WMoNi2 [P4/mmm] / DFT (r2SCAN) / density 12.63 g/cm³ / mean distance to the nearest neighbour 2.634 Å / lattice constant a 2.645 Å / lattice constant c 7.463 Å / mean distance from the Ni site to its 12 nearest neighbours 2.643 Å